## In5As3S3 [Pmm2]
r2SCAN and r2SCAN+rVV10 results
highest polar longitudinal optical phonon frequency: 378 cm-1

## AgGaGeO4 [I-4, No. 82]
r2SCAN meta-GGA results
highest polar longitudinal optical phonon frequency: 850 cm-1

## Ba3Ge2B6O16 [P-1, No. 2]
r2SCAN meta-GGA results
highest polar longitudinal optical phonon frequency: 1430 cm-1

## hexagonal InGaO3 [P63/mmc]
r2SCAN meta-GGA results
highest polar longitudinal optical phonon frequency: 667 cm-1

## KZrSnF7 [Pmna, No. 53]
r2SCAN meta-GGA results
highest polar longitudinal optical phonon frequency: 561 cm-1

## Na3Sr3GaAs4 [P63mc, No. 186]
r2SCAN and r2SCAN+rVV10 results
highest polar longitudinal optical phonon frequency: 246 cm-1

## NbOCl3 [P-421m]
r2SCAN and r2SCAN+rVV10 results
highest polar longitudinal optical phonon frequency: 869 cm-1

## Sr4GeN4 [C2/c]
r2SCAN meta-GGA results
highest polar longitudinal optical phonon frequency: 655 cm-1

## KTlO [C2/m, No. 12]
r2SCAN meta-GGA results
highest polar longitudinal optical phonon frequency: 446 cm-1

## SnHPO3 [Cc]
r2SCAN and r2SCAN+rVV10 results
highest polar longitudinal optical phonon frequency: 2455 cm-1

## FeB4O7 [P21/m]
r2SCAN+U and HSE06 results
highest polar longitudinal optical phonon frequency: 1355 cm-1

## Ba2Ge5Si3O18 [P-6]
r2SCAN meta-GGA results
highest polar longitudinal optical phonon frequency: 1132 cm-1

## β-Li3BN2
r2SCAN meta-GGA results
highest polar longitudinal optical phonon frequency: 1823 cm-1

## Mg5ZnO6 [C2/m]
r2SCAN meta-GGA results
highest polar longitudinal optical phonon frequency: 696 cm-1

## AgMg3(CO3)4 [C2, No. 5]
r2SCAN and HSE06 results
highest polar longitudinal optical phonon frequency: 1585 cm-1

## CsFe2S3 [Cmcm, No. 63]
r2SCAN+rVV10 and HSE06 results
highest polar longitudinal optical phonon frequency: 415 cm-1

## SrFeF4 [I4/mcm]
r2SCAN+U and HSE06 results
highest polar longitudinal optical phonon frequency: 531 cm-1

## MnSn(BO3)2 [R-3]
r2SCAN+U and HSE06 results
highest polar longitudinal optical phonon frequency: 1401 cm-1

## tetragonal NiCr2O4
r2SCAN+U and HSE06 results
highest polar longitudinal optical phonon frequency: 711 cm-1

## Sc4N2Se3 [C2/m]
r2SCAN meta-GGA results
highest polar longitudinal optical phonon frequency: 778 cm-1

## vacancy-ordered double perovskite K2PdCl6
r2SCAN meta-GGA results
remark: has imaginary modes
highest polar longitudinal optical phonon frequency: 355 cm-1

## BaAg2SiSe3S [P1, No. 1]
r2SCAN and r2SCAN+rVV10 results
highest polar longitudinal optical phonon frequency: 517 cm-1

## CaAlF5 [P21/c, No. 14]
r2SCAN meta-GGA results
highest polar longitudinal optical phonon frequency: 766 cm-1

## Ba2InO3Br [P4/nmm]
r2SCAN meta-GGA results
highest polar longitudinal optical phonon frequency: 619 cm-1